First-principles data

PBEsol+DMFT predicts that a neutral Ga vacancy in La2NiGaO6 [C2/m] (40-atom cell) has a largest paramagnetic-state d-shell local moment at long times of 0.355 μB and a largest instantaneous d-shell moment m_inst of 1.212 μB.

TM gives a slab model of the (111) surface of Ir3Rh (~9 Å thick) (remark: doubtful) a density of electronic states g(E) within roughly 0.2 eV on either side of the Fermi level of 1.143 states/eV per atom.